Simulation summary

amorphous InGaZnO4, O atom (bonded to 2 In and 1 Ga at 1.83 to 2.10 Å), defect-free, quenched sample 6 by r2SCAN with semicore states (remark: such values missed their lab check; a learned potential made the glass) → oxygen-17 quadrupolar coupling C_Q 3.96 MHz